Simulation summary

amorphous SiO<sub>2</sub> surface bearing 1.4 free OH groups per square nanometer, etch step (*O)3Si(OH) + HF(g) + HF(g) → (*O)2SiF(OH) + *OH + HF(g) (HF breaking the Si-O back bond, with a second HF as the proton's relay), Si site with initial Si-O bond lengths of 1.62, 1.63, 1.65 and 1.66 Å, cleavage of the 1.66 Å bond, 1.45 nm² surface cell by r²SCAN+rVV10 (remark: one patch of a glass that a learned potential made; one site of one small amorphous model; the surface is metastable, as it has a lower form) → lower-bound value of the transition structure's imaginary frequency 459 cm⁻¹
Si(111) terminated with one H per outermost Si atom, etch step (*Si)GeF3 + HF(g) + H2O(g) → *SiH + GeF4(g) + H2O(g) (HF breaking the last Ge-Si back bond, with H2O as the proton's relay), 1.15 nm² slab cell by r²SCAN+rVV10 → lower bound for the TS imaginary mode (magnitude) 970 cm⁻¹